| compound | space group | system | functional | result |
|---|---|---|---|---|
| magnesium cadmium oxide Mg2CdO3 | P-3m1 | (10-10) surface plane, film thickness 10.8 Å | DFT-PBE | mean distance to the nearest neighbour 2.043 Å; distance between the film's outermost nuclei 9.716 Å; shortest distance between two atoms 1.900 Å |
| rock-salt LaTe(001) surface | - | film thickness 6.4 Å | DFT-PBEsol | mean distance to the nearest neighbour 3.187 Å; distance between the film's outermost nuclei 3.773 Å; shortest distance between two atoms 3.187 Å |
| Bi2Sb2Se3Te3 | Cm | sheet, 2 layers | PBE+D3(BJ) | mean distance to the nearest neighbour 2.921 Å; height between the outermost atoms 17.21 Å; mean spacing of the layers 9.843 Å |
| C54 TiSi2 | Fddd | (100) surface, 6.0 Å film | DFT-PBEsol | mean distance to the nearest neighbour 2.477 Å; distance between the film's outermost nuclei 4.686 Å; shortest distance between two atoms 2.443 Å |